formula, case, functional, remark, result
a-In–Ga–Zn–O with cation ratio In:Ga:Zn = 2:1:2, "O atom (bonded to 2 In and 1 Zn; 3.49 Å from the defect) at an O vacancy holding one H (charge -1; as H on metal; the missing O was bonded to 2 In and 1 Ga; nearest metals Ga at 1.6 Å, In at 1.6 Å, In at 2.8 Å, Ga at 3.2 Å and Zn at 3.5 Å)", LAK on r2SCAN geometries, "such values missed their lab check; a learned potential made the glass; it may ionize in a larger cell; metals trap two of the electrons, and in HSE06 such forms are almost never as stable as charge +1", ¹⁷O quadrupole coupling constant (C_Q) -2.01 MHz
a-In–Ga–Zn–O with cation ratio In:Ga:Zn = 2:3:1, "O atom (bonded to 2 Ga and 1 Zn at 1.81 to 2.04 Å), melt-quench model no. 4, without defects", r2SCAN with semicore states, such values missed their lab check; a learned potential made the glass, ¹⁷O quadrupole coupling constant (C_Q) 4.42 MHz
a-In–Ga–Zn–O with cation ratio In:Ga:Zn = 3:2:1, "O atom (bonded to 1 In, 1 Ga and 1 Zn; to 1 In, 1 Ga and 2 Zn without the defect; 3.69 Å from the defect) at an O vacancy holding two H (charge +2; as one H on metal and a hydroxyl; the missing O was bonded to 3 In and 1 Ga; nearest metals In at 2.1 Å, In at 2.2 Å, Ga at 2.4 Å, In at 2.4 Å and Ga at 3.7 Å)", LAK on r2SCAN geometries, such values missed their lab check; a learned potential made the glass, ¹⁷O quadrupole coupling constant (C_Q) 4.15 MHz
a-In–Ga–Zn–O with cation ratio In:Ga:Zn = 2:1:1, "O atom (bonded to 1 In and 2 Ga; 3.15 Å from the defect) at an O vacancy with one H 3.4 Å away (charge -1; as H on metal; the missing O was bonded to 3 In and 1 Zn; the metals nearest to the vacant site are Ga at 1.6 Å, In at 1.7 Å, In at 2.4 Å, Zn at 3.0 Å and In at 3.6 Å)", r²SCAN, "such values missed their lab check; a learned potential made the glass; metals trap two of the electrons, and in HSE06 such forms are almost never as stable as charge +1; the sign means little, as η is near 1", ¹⁷O quadrupole coupling constant (C_Q) -4.77 MHz; quadrupole asymmetry parameter η 0.96
amorphous In-Ga-Zn oxide (In:Ga:Zn = 10:1:1), "O atom (bonded to 3 In and 1 Ga at 1.91 to 2.30 Å), defect-free, quenched sample 6", LAK on r2SCAN geometries, such values missed their lab check; a learned potential made the glass, ¹⁷O quadrupole coupling constant (C_Q) 3.19 MHz
In-Ga-O in the amorphous phase (In:Ga at. ratio 1:2), "O atom (bonded to 2 In and 1 Ga; 2.51 Å from the defect) at interstitial H (charge +1; as a hydroxyl; nearest metals Ga at 2.3 Å, In at 2.6 Å, In at 2.6 Å, Ga at 2.7 Å and Ga at 2.7 Å)", LAK on r2SCAN geometries, such values missed their lab check; a learned potential made the glass, ¹⁷O quadrupole coupling constant (C_Q) 5.03 MHz
Ga-Zn-O in the amorphous phase (Ga:Zn at. ratio 2:1), "O atom (neighbours Ga at 1.87 Å (which has 4 O), Ga at 1.93 Å (5 O), Zn at 1.94 Å (4 O); 2.36 Å from the defect) at interstitial H (charge -1; as H on metal; nearest metals Ga at 1.5 Å, Zn at 2.2 Å, Ga at 2.7 Å, Ga at 3.2 Å and Zn at 3.7 Å)", r²SCAN, such values missed their lab check; a learned potential made the glass; usually not the lowest form at this charge, ¹⁷O quadrupole coupling constant (C_Q) 3.38 MHz; quadrupole asymmetry parameter η 0.37
In-Zn-O in the amorphous phase (In:Zn at. ratio 1:2), "O atom (bonded to 2 In and 1 Zn; 2.59 Å from the defect) at an O vacancy holding one H (charge -1; as H on metal; the missing O was bonded to 3 In and 1 Zn; nearest metals In at 2.2 Å, In at 2.2 Å, Zn at 2.3 Å, In at 2.3 Å and In at 3.1 Å)", LAK on r2SCAN geometries, "such values missed their lab check; a learned potential made the glass; it may ionize in a larger cell; metals trap two of the electrons, and in HSE06 such forms are almost never as stable as charge +1", ¹⁷O quadrupole coupling constant (C_Q) 4.47 MHz
a-In–Ga–Zn–O with cation ratio In:Ga:Zn = 2:1:3, "O atom (bonded to 2 In, 1 Ga and 1 Zn; 3.47 Å from the defect) at interstitial H (charge -1; as H on metal; nearest metals Zn at 1.6 Å, Zn at 1.7 Å, Zn at 2.8 Å, Zn at 2.8 Å and Ga at 3.0 Å)", HSE06 on r2SCAN geometries, "such values missed their lab check; a learned potential made the glass; usually not the lowest form at this charge; the sign means little, as η is near 1", ¹⁷O quadrupole coupling constant (C_Q) -1.36 MHz
amorphous In-Zn oxide (In:Zn = 2:1), "O atom (bonded to 3 In and 1 Zn at 2.01 to 2.22 Å), defect-free, quenched sample 5", r2SCAN with semicore states, "such values missed their lab check; a learned potential made the glass; the sign means little, as η is near 1", ¹⁷O quadrupole coupling constant (C_Q) -1.83 MHz
a-In–Ga–Zn–O with cation ratio In:Ga:Zn = 1:3:2, "O atom (bonded to 1 In, 1 Ga and 2 Zn; 3.16 Å from the defect) at interstitial H (charge -1; as H on metal; nearest metals Ga at 1.6 Å, Zn at 1.8 Å, Ga at 3.1 Å, In at 3.2 Å and Ga at 3.3 Å)", r²SCAN, such values missed their lab check; a learned potential made the glass; usually not the lowest form at this charge, ¹⁷O quadrupole coupling constant (C_Q) -2.18 MHz; quadrupole asymmetry parameter η 0.72
InGaZnO4 in a low-density amorphous state at 5.24 g/cm³, "O atom (bonded to 2 In and 1 Ga; 3.35 Å from the defect) at an O vacancy with one H 3.1 Å away (charge -1; as H on metal; the missing O was bonded to 1 In, 2 Ga and 1 Zn; the metals nearest to the vacant site are Zn at 1.6 Å, In at 2.0 Å, Ga at 2.3 Å, In at 3.2 Å and Ga at 3.4 Å)", r²SCAN, "such values missed their lab check; a learned potential made the glass; it may ionize in a larger cell; metals trap two of the electrons, and in HSE06 such forms are almost never as stable as charge +1", ¹⁷O quadrupole coupling constant (C_Q) 6.15 MHz; quadrupole asymmetry parameter η 0.42
a-In–Ga–Zn–O with cation ratio In:Ga:Zn = 1:4:1, "O atom (bonded to 1 In and 3 Ga; 2.83 Å from the defect) at an O vacancy holding two H (charge 0; as two H on metals; the missing O was bonded to 3 Ga and 1 Zn; nearest metals Ga at 1.7 Å, Ga at 2.0 Å, Ga at 2.4 Å, Zn at 2.7 Å and Ga at 3.5 Å)", LAK on r2SCAN geometries, such values missed their lab check; a learned potential made the glass, ¹⁷O quadrupole coupling constant (C_Q) 1.81 MHz
In-Ga-O in the amorphous phase (In:Ga at. ratio 1:5), "O atom (bonded to 1 In and 2 Ga; 3.24 Å from the defect) at an O vacancy (charge +2; the missing O was bonded to 3 Ga; nearest metals Ga at 1.9 Å, Ga at 2.2 Å, Ga at 2.8 Å, Ga at 3.0 Å and Ga at 3.3 Å)", r²SCAN, such values missed their lab check; a learned potential made the glass; includes a lasting rearrangement of the glass, ¹⁷O quadrupole coupling constant (C_Q) 5.99 MHz; quadrupole asymmetry parameter η 0.32
a-Ga2O3, "O atom (bonded to 3 Ga; 2.85 Å from the defect) at interstitial H (charge +1; as a hydroxyl; nearest metals Ga at 2.3 Å, Ga at 2.3 Å, Ga at 2.5 Å, Ga at 2.5 Å and Ga at 3.1 Å)", r²SCAN, such values missed their lab check; a learned potential made the glass, ¹⁷O quadrupole coupling constant (C_Q) -4.22 MHz; quadrupole asymmetry parameter η 0.86
Ga-Zn-O in the amorphous phase (Ga:Zn at. ratio 1:2), "O atom (bonded to 2 Ga and 1 Zn; 3.85 Å from the defect) at an O vacancy with one H 2.6 Å away (charge -1; as H on metal; the missing O was bonded to 4 Zn; the metals nearest to the vacant site are Zn at 1.5 Å, Zn at 1.6 Å, Zn at 1.8 Å, Zn at 2.1 Å and Zn at 3.5 Å)", HSE06 on r2SCAN geometries, "such values missed their lab check; a learned potential made the glass; metals trap two of the electrons, and in HSE06 such forms are almost never as stable as charge +1", ¹⁷O quadrupole coupling constant (C_Q) 5.40 MHz
amorphous In-Ga oxide (In:Ga = 1:1), "O atom (bonded to 3 In and 1 Ga; to 2 In and 1 Ga without the defect; 3.30 Å from the defect) at an O vacancy with one H 2.1 Å away (charge -1; as H on metal; the missing O was bonded to 2 In and 1 Ga; the metals nearest to the vacant site are Ga at 1.6 Å, In at 2.0 Å, In at 2.2 Å, In at 3.7 Å and Ga at 3.7 Å)", HSE06 on r2SCAN geometries, "such values missed their lab check; a learned potential made the glass; it may ionize in a larger cell; metals trap two of the electrons, and in HSE06 such forms are almost never as stable as charge +1", ¹⁷O quadrupole coupling constant (C_Q) 4.17 MHz
a-In–Ga–Zn–O with cation ratio In:Ga:Zn = 1:1:2, "O atom (bonded to 2 In, 1 Ga and 1 Zn; 2.86 Å from the defect) at an O vacancy (charge +2; the missing O was bonded to 2 In and 2 Zn; nearest metals Zn at 2.3 Å, In at 2.3 Å, In at 2.4 Å, Zn at 2.9 Å and Zn at 3.2 Å)", HSE06 on r2SCAN geometries, such values missed their lab check; a learned potential made the glass; includes a lasting rearrangement of the glass, ¹⁷O quadrupole coupling constant (C_Q) 2.66 MHz
Ga-Zn-O in the amorphous phase (Ga:Zn at. ratio 5:1), "O atom (bonded to 3 Ga at 1.85 to 1.96 Å), melt-quench model no. 3, without defects", LAK on r2SCAN geometries, such values missed their lab check; a learned potential made the glass, ¹⁷O quadrupole coupling constant (C_Q) 5.80 MHz
a-In–Ga–Zn–O with cation ratio In:Ga:Zn = 3:1:1, "O atom (bonded to 2 In, 1 Ga and 1 Zn; to 1 In, 1 Ga and 1 Zn without the defect; 2.91 Å from the defect) at an O vacancy (charge 0; the missing O was bonded to 2 In and 2 Zn; nearest metals In at 1.6 Å, In at 1.8 Å, Zn at 2.3 Å, Zn at 2.5 Å and Zn at 3.2 Å)", LAK on r2SCAN geometries, such values missed their lab check; a learned potential made the glass; includes a lasting rearrangement of the glass, ¹⁷O quadrupole coupling constant (C_Q) 3.87 MHz
amorphous In-Ga oxide (In:Ga = 2:1), "O atom (bonded to 2 In and 1 Ga; 3.81 Å from the defect) at interstitial H (charge -1; as H on metal; nearest metals Ga at 1.6 Å, In at 2.1 Å, Ga at 3.0 Å, Ga at 3.1 Å and Ga at 3.4 Å)", HSE06 on r2SCAN geometries, such values missed their lab check; a learned potential made the glass; usually not the lowest form at this charge, ¹⁷O quadrupole coupling constant (C_Q) 6.39 MHz
a-In–Ga–Zn–O with cation ratio In:Ga:Zn = 1:2:1, "O atom (bonded to 2 In, 1 Ga and 1 Zn at 1.95 to 2.31 Å), melt-quench model no. 5, without defects", LAK on r2SCAN geometries, such values missed their lab check; a learned potential made the glass, ¹⁷O quadrupole coupling constant (C_Q) 2.05 MHz
amorphous In-Zn oxide (In:Zn = 5:1), "O atom (bonded to 3 In and 1 Zn at 2.10 to 2.20 Å), defect-free, quenched sample 6", LAK on r2SCAN geometries, "such values missed their lab check; a learned potential made the glass; the sign means little, as η is near 1", ¹⁷O quadrupole coupling constant (C_Q) -1.25 MHz
a-In–Ga–Zn–O with cation ratio In:Ga:Zn = 4:1:1, "O atom (bonded to 1 In and 2 Zn; 3.09 Å from the defect) at interstitial H (charge +1; as a hydroxyl; nearest metals In at 2.5 Å, In at 2.5 Å, In at 2.8 Å, In at 3.0 Å and In at 3.3 Å)", HSE06 on r2SCAN geometries, such values missed their lab check; a learned potential made the glass, ¹⁷O quadrupole coupling constant (C_Q) 5.63 MHz
a-In–Ga–Zn–O with cation ratio In:Ga:Zn = 5:1:3, "O atom (bonded to 3 In at 2.05 to 2.16 Å), melt-quench model no. 6, without defects", r2SCAN with semicore states, such values missed their lab check; a learned potential made the glass, ¹⁷O quadrupole coupling constant (C_Q) 5.61 MHz
amorphous In-Ga oxide (In:Ga = 3:1), "O atom (bonded to 3 In at 2.04 to 2.14 Å), defect-free, quenched sample 6", r2SCAN with semicore states, such values missed their lab check; a learned potential made the glass, ¹⁷O quadrupole coupling constant (C_Q) 4.97 MHz
a-In–Ga–Zn–O with cation ratio In:Ga:Zn = 1:3:6, "O atom (bonded to 1 Ga and 2 Zn; 3.80 Å from the defect) at interstitial H (charge -1; as a hydroxyl; nearest metals Zn at 2.5 Å, Zn at 2.6 Å, In at 2.7 Å, In at 2.8 Å and In at 3.1 Å)", r²SCAN, "such values missed their lab check; a learned potential made the glass; metals trap two of the electrons, and in HSE06 such forms are almost never as stable as charge +1", ¹⁷O quadrupole coupling constant (C_Q) 4.73 MHz; quadrupole asymmetry parameter η 0.82
Ga-Zn-O in the amorphous phase (Ga:Zn at. ratio 1:1), "O atom (bonded to 3 Ga and 1 Zn; 2.87 Å from the defect) at an O vacancy (charge 0; the missing O was bonded to 1 Ga and 2 Zn; nearest metals Ga at 1.5 Å, Zn at 1.6 Å, Zn at 1.7 Å, Zn at 3.5 Å and Zn at 3.6 Å)", HSE06 on r2SCAN geometries, such values missed their lab check; a learned potential made the glass, ¹⁷O quadrupole coupling constant (C_Q) -3.89 MHz
a-In2O3, "O atom (bonded to 3 In at 2.04 to 2.11 Å) (the lower in coupling of 2 such), melt-quench model no. 5, without defects", r2SCAN with semicore states, such values missed their lab check; a learned potential made the glass, ¹⁷O quadrupole coupling constant (C_Q) 4.91 MHz
In-Zn-O in the amorphous phase (In:Zn at. ratio 1:5), "O atom (bonded to 4 Zn; 3.26 Å from the defect) at an O vacancy holding one H (charge +1; as H on metal; the missing O was bonded to 4 Zn; nearest metals Zn at 1.9 Å, Zn at 1.9 Å, Zn at 2.1 Å, Zn at 2.6 Å and Zn at 3.2 Å)", LAK on r2SCAN geometries, "such values missed their lab check; a learned potential made the glass; the sign means little, as η is near 1", ¹⁷O quadrupole coupling constant (C_Q) 2.56 MHz
a-In–Ga–Zn–O with cation ratio In:Ga:Zn = 3:1:2, "O atom (neighbours Ga at 1.88 Å (which has 4 O), In at 2.08 Å (5 O), Zn at 2.16 Å (4 O), In at 2.28 Å (6 O); 2.06 Å from the defect) at an O vacancy (charge +2; the missing O was bonded to 1 In, 1 Ga and 1 Zn; nearest metals Zn at 1.8 Å, Ga at 2.0 Å, In at 2.6 Å, In at 3.3 Å and In at 3.4 Å)", LAK on r2SCAN geometries, such values missed their lab check; a learned potential made the glass; the structure isn't a minimum in HSE06, ¹⁷O quadrupole coupling constant (C_Q) 3.35 MHz; quadrupole asymmetry parameter η 0.65